Computed values

Task: estimate the DFT-r2SCAN result for PbF3 [Fm-3m] (remark: without LO-TO splitting).
Answer: highest Γ-point phonon frequency 506 cm-1

Task: estimate the DFT-r2SCAN result for Ca2AuMg [P4/mmm] (lattice parameters set to Ca2AuAg values).
Answer: DOS near E_F (about ±0.2 eV) 0.732 states/eV per atom, average band velocity magnitude at E_F 5.169 10⁵ m/s, direction-averaged Drude plasma frequency 5.464 eV, in-plane Drude plasma frequency 5.559 eV, Drude ħω_p (c-axis component) 5.269 eV and product of resistivity and electron mean free path, averaged over directions 11.44 10⁻¹⁶ Ω m²

Q: What does DFT-r2SCAN give for ZnS [P63mc] ((0001) plane strained biaxially by +1%)?
A: The strain energy per atom is 1.954 meV/atom and the average in-plane normal stress (+ tensile, − compressive) is 1.577 GPa.

Task: estimate the DFT-PBEsol result for TlCu2InCl6 [R-3] (at 2 gigapascals).
Answer: atomic volume 24 Å³/atom

Q: What does r2SCAN+rVV10 give for GaAl2N3 [Imm2]?
A: The atomic volume is 11 Å³/atom.

Task: estimate the DFT-PBEsol result for Pb3Sn2S3Se2 [R3m] (at 2 gigapascals) (remark: without LO-TO splitting).
Answer: highest Γ-point phonon frequency 235 cm-1

Q: What does DFT-PBEsol give for Zn3BeN2O [P4/mmm]?
A: The atomic volume is 10 Å³/atom.

Task: estimate the GW (G0W0@r2SCAN) result for In2SSeTe [P21/m] (lattice parameters set to Sb2SSeTe values).
Answer: calculated smallest direct gap 1.101 eV